## interstitial H in amorphous InGaZnO4 (cooled at 3 K/ps), 168-atom sample no. 3
HISS results
remark: a learned potential made the glass; the activation energy is too high, to judge by measurements
long-range migration barrier from the lowest-energy site, charge state +1: 1.26 eV